DFT results

Crystal	Symmetry	Case	Method	Calculated VBM–CBM gap [eV]
NbCu₃Se₂S₂	Cmm2	-0.5% biaxial strain in the (001) plane	HSE06 hybrid DFT	2.4